According to GGA-PBEsol, the band of the twist of CH2 bonded to C and Si (mixed with the rock of CH3 bonded to C; the higher in wavenumber of 2 such; one mode per cell) at the reacting site after the step O-H* + Si(nPr)(OMe)3 → O-Si(nPr)(OMe)2* + MeOH on amorphous SiO2 with 4.1 OH/nm² (1.5 nm² surface cell) (remark: not checked against measurements; one small patch, and a learned potential made the glass; the product may have lower forms) has an infrared band strength per cell for out-of-plane polarisation of 4.2 km/mol.
At the GGA-PBEsol level, the band of the scissor of BH2 bonded to Ge and Si (one mode per cell) at the reacting site after the step B2H6(g) → BH3* + BH3(g) (at the two atoms of one dimer (bare Si and bare Ge)) on otherwise H-terminated Si(001)-2×1 (2.4 nm² surface cell) (remark: not checked against measurements; the product may have lower forms; rough, from few k-points) shows a sum of the two in-plane components of the infrared intensity per cell of 0.2 km/mol.